First-principles data

reconstructed F/NH-containing amorphous Si3N4 with 6.9 nm⁻² of adsorbed HF, 1.16 nm² supercell | r2SCAN+rVV10 (remark: a rebuilt layer, which a real surface needn't reach; one patch of a glass that a learned potential made) | ΔE_vac vs. the unmodified surface (referenced to the potential deep in the slab): -0.17 eV